Calculated properties

HSE06 run on C dangling bond (backed by three Si) near the interface of nitrided SiO2 on 4H-SiC(11-20), 0.8 Å on the 4H-SiC side of interface 1 (remark: one site in one model; this method failed its lab check) finished: E_vert(0 → -1) − EV in 4H-SiC = 2.26 eV, lattice relaxation energy following the vertical 0 → -1 transition = 0.65 eV, E_vert(-1 → 0) − EV in 4H-SiC = 0.97 eV, lattice relaxation energy following the vertical -1 → 0 transition = 0.64 eV, mass-weighted distortion ΔQ (0/-1) = 1.3 amu^½ Å